Calculated properties

Q: What does r²SCAN + spin-orbit coupling give for Ni4Ti2ZrAs4 (Pm, #6) (remark: The undoped crystal's own electrons and holes change the coefficient by 10 μV/K or more up to 10²¹ per cm³ at 300 K, up to 10²¹ at 600 K and up to 10²¹ at 900 K, and the second set's often at heavier doping and lower temperature too. Those values, of which some even have their sign reversed, hang on the overlap, and on giving electrons and holes the same relaxation time. r2SCAN can close a real gap. HSE06 gives these bands no gap)?
A: The intrinsic Seebeck coefficient along the least conductive principal axis at room temperature is -22 μV K⁻¹, the intrinsic Seebeck coefficient along the least conductive principal axis at 600 K is -34 μV K⁻¹ and the intrinsic Seebeck coefficient along the least conductive principal axis at 900 K is -40 μV K⁻¹.